Simulation summary

With optB88-vdW//rev-vdW-DF2, we obtain for AlHF(ads) → AlH(ads) + F(ads) on the Rh(111) surface (remark: the same calculation in rev-vdW-DF2 missed its lab check; a bond is so stretched that an adsorbate may be little more than its pieces) an intrinsic activation energy of the surface step, from the adsorbed reactant of 2.29 eV.
Calculations on the reaction MoCpN* → Mo(Cp)* + N* on Mo(111) with rev-vdW-DF2 (remark: this method missed its lab check) yield an intrinsic activation energy of the surface step, from the adsorbed reactant of 0.84 eV.
With rev-vdW-DF2, we obtain for N(CH3)3(ads) → CH3N(CH2)CH3(ads) + H(ads) on the Ru(0001) surface (remark: this method missed its lab check) an intrinsic activation energy of the surface step, from the adsorbed reactant of 0.64 eV and an apparent activation energy relative to the gas-phase reactant of -0.67 eV.